bare Ta(110), surface Ta atom (bonded to H and 10 Ta, and to C and Al of the adsorbate; 0.1 Å above the adsorbate-free surface's top heavy atom) beside reacted AlMe3 (split into C2H5Al (on Ta), H (on Ta) and CH3 (on Ta)), coverage 0.81 per nm² / RPBE ΔSCF on r²SCAN+rVV10 geometries (remark: its lab check passed, but had no case like this; other products may be lower) / core-level Ta 4f7/2 binding energy (from the Fermi level, calibrated to one measured line): 22.23 eV / core-level Ta 4f7/2 binding-energy shift (relative to the substrate's own line): 0.66 eV
TaN(100) (cubic, clean, distorted), surface Ta atom (bonded to 5 N, and to C of the adsorbate; 0.5 Å below the adsorbate-free surface's top heavy atom; one of 2 alike) beside intact adsorbed C2H4, adsorbate coverage of 0.65 per nm² / r²SCAN ΔSCF on r²SCAN+rVV10 geometries (remark: its lab check passed, but had no case like this; the thin slab distorts; the surface is metastable, as it has a lower form; the slab is probably too thin, so it may be 0.4 eV off; its calibration, in a metal, may not carry over) / core-level Ta 4f7/2 binding energy (from the Fermi level, calibrated to one measured line): 23.66 eV